At the r2SCAN level, Ta₄ReWMnCr (Pm) (periodic 2/2 multilayer) shows an avg. distance from Mn to its 8 NNs of 2.687 Å and an avg. distance from Cr to its 8 NNs of 2.699 Å.

At the r2SCAN level, Ti4MnCr (Cmme) (2 + 2 superlattice) shows an avg. distance from Mn to its 8 NNs of 2.573 Å.

At the r2SCAN level, Zr8MnNi (C2/m) (1 + 1 superlattice) shows an avg. distance from Mn to its 8 NNs of 2.756 Å.